Simulation summary

monoclinic Al2O3 (space group C2/m), diffusion of interstitial manganese, θ-phase, q = +2, unpaired electrons: 5 by HSE06 -> migration energy (E_m) parallel to [0 1 0] 0.75 eV